{"formula": "Y3PdZn8", "sg": "R3m", "xc": "r²SCAN", "absorption cross section per unit volume of a small sphere in water from 400 to 700 nm [μm²/μm³]": 18, "absorption cross section per unit volume of a small sphere in water from 700 to 1350 nm [μm²/μm³]": 4.7}
{"formula": "Ti2NbNi2Zn2", "sg": "R-3m", "xc": "r²SCAN", "absorption cross section per unit volume of a small sphere in water from 400 to 700 nm [μm²/μm³]": 13, "absorption cross section per unit volume of a small sphere in water from 700 to 1350 nm [μm²/μm³]": 5.1}
{"formula": "Sc2Rh2GaAl3", "sg": "Cm, no. 8", "xc": "r²SCAN", "absorption cross section per unit volume of a small sphere in water from 400 to 700 nm [μm²/μm³]": 19, "absorption cross section per unit volume of a small sphere in water from 700 to 1350 nm [μm²/μm³]": 5.7}
{"formula": "Ba4SrIn5Sn", "sg": "P-6m2", "xc": "r²SCAN", "absorption cross section per unit volume of a small sphere in water from 400 to 700 nm [μm²/μm³]": 17, "absorption cross section per unit volume of a small sphere in water from 700 to 1350 nm [μm²/μm³]": 4.5}